Computed values

r²SCAN gives CsFeN₃U (space group P2₁/m) a convex hull distance ΔE_hull of 22 meV per atom, a cohesive energy Ec of 5.02 eV atom⁻¹, a mass density of 6.67 g/cm3 and an E_form (SOC) of -0.848 eV atom⁻¹.
r²SCAN predicts that PaS₄U₃ (space group R-3m) has a magnetization of 0.60 T and a spin polarization at EF of 20 %.